First-principles data

With DFT-PBE, we obtain for PtAg2 (I4/mmm) a density ρ of 13.49 g/cm3, an average nearest-neighbor distance of 2.846 angstrom, a lattice parameter along the a axis of 2.846 angstrom, a c of 12.49 angstrom and a mean distance between the silver site and the 12 closest atoms of 2.886 angstrom. Calculations on O2SnZn (No. 99) with r²SCAN+rVV10 yield a density ρ of 5.406 g/cm3, an average nearest-neighbor distance of 2.050 angstrom, a lattice parameter along the a axis of 3.827 angstrom, a c of 4.532 angstrom and a mean distance between the zinc site and the 4 closest atoms of 1.999 angstrom. Calculations on AlAs5Ga7N3 (No. 8) with DFT-PBEsol yield a density ρ of 5.388 g/cm3, an average nearest-neighbor distance of 2.128 angstrom, a lattice parameter along the a axis of 12.30 angstrom, a length of lattice vector b of 3.678 angstrom, a c of 12.90 angstrom and a ∠(a, c) of the conventional cell of 100.3 deg. With DFT-PBEsol, we obtain for AuNi4In3 (P-6m2) a density ρ of 9.887 g/cm3, an average nearest-neighbor distance of 2.556 angstrom, a lattice parameter along the a axis of 2.930 angstrom, a c of 17.54 angstrom and a mean distance between the nickel site and the 12 closest atoms of 2.724 angstrom.